Simulation summary

## diffusion of the pair of substitutional As and a vacancy on Si sites along the Σ11 (113)[1-10] symmetric tilt grain boundary in fluorite CoSi2
DFT-PBEsol results
remark: not checked against measurements
segregation energy relative to the same defect in bulk CoSi2 (negative = favourable): -1.78 eV